Calculations on (cyclopentadienyl)tris(dimethylamido)hafnium adsorbed on a full inhibitor layer of methanesulfonic acid (bound by MeSO3H + OH* → CH3SO3* + H2O; 4.2 per nm²) on amorphous HfO2 with 6.7 OH/nm² (surface cell area 1.19 nm²) with r2SCAN+rVV10 (remark: one patch of a glass that a learned potential made) yield a d(H_mol···O_inh), shortest of 2.36 Å, a Δz of the precursor's Hf from the undisturbed layer's top heavy atom, positive above it of 2.4 Å and a net Bader charge of the adsorbed molecule of 0.02 e.

With r2SCAN+rVV10, we obtain for bis(ethylcyclopentadienyl)ruthenium adsorbed on a full inhibitor layer of trimethoxy(phenyl)silane (bound by SiPh(OMe)3 + H* → SiC8H11O2* + CH4O; 2.1 per nm²) on amorphous SiO2 with 4.1 OH per nm² (1.45 nm² cell) (remark: one patch of a glass that a learned potential made; the slab has a lower form) a d(H_mol···O_inh), shortest of 2.29 Å, a Δz of the precursor's Ru from the undisturbed layer's top heavy atom, positive above it of 0.3 Å and a net Bader charge of the adsorbed molecule of 0.02 e.